{"formula": "Co(0001) (clean surface)", "case": "surface Co atom (bonded to 9 Co, and to Si of the adsorbate; level with the adsorbate-free surface's top heavy atom; one of 2 alike) beside the adsorbed product of the step SiH2Cl* → SiH2* + Cl* (earlier: SiH2Cl2 dissociates at its bond to Cl), adsorbate coverage of 1.19 per nm²", "xc": "r2SCAN on r2SCAN+rVV10 geometries", "remark": "the product may have lower forms", "Bader charge of Co (ground state) [e]": -0.18, "Bader charge of Co (with the core hole, counting its charge) [e]": -0.25, "local spin moment of Co (ground state) [μB]": 1.59, "local spin moment of Co (with the core hole) [μB]": 0.35}